InAlS<sub>2</sub> (space group C2/m) by OFR2 (remark: doubtful: it includes the strain energy of another functional's geometry) => energy per atom referenced to the I4/mcm structure 52.96 meV atom⁻¹
CoSi2 (space group C2/m) by HSE06 hybrid DFT (remark: doubtful: it includes the strain energy of another functional's geometry) => energy per atom referenced to the I4/mcm structure -4.37 meV atom⁻¹
FeGe<sub>2</sub> (space group P4<sub>2</sub>/mnm) by HISS (remark: doubtful: it includes the strain energy of another functional's geometry) => energy per atom referenced to the I4/mcm structure 287.2 meV atom⁻¹
InAlTe<sub>2</sub> (space group R3m) by HSE06 hybrid DFT (remark: doubtful: it includes the strain energy of another functional's geometry) => energy per atom referenced to the I4/mcm structure 103.7 meV atom⁻¹
Zr2Si (space group P63/mmc) by HSE06 hybrid DFT (remark: doubtful: it includes the strain energy of another functional's geometry) => energy per atom referenced to the I4/mcm structure 214.1 meV atom⁻¹
SnSe<sub>2</sub> (space group Pa-3) by HSE06 hybrid DFT (remark: doubtful: it includes the strain energy of another functional's geometry) => energy per atom referenced to the I4/mcm structure -4.04 meV atom⁻¹
SiS<sub>2</sub> (space group Pa-3) by DFT-LDA => energy per atom referenced to the I4/mcm structure 272.4 meV atom⁻¹
CoGe<sub>2</sub> (space group I4/mmm) by RPA@r²SCAN => energy per atom referenced to the I4/mcm structure 325.3 meV atom⁻¹